Calculated properties

HSE06 gives A15 PtMo₃ (Pm3̄n) (remark: doubtful: it includes the strain energy of another functional's geometry) an E_f of -0.1 eV per atom.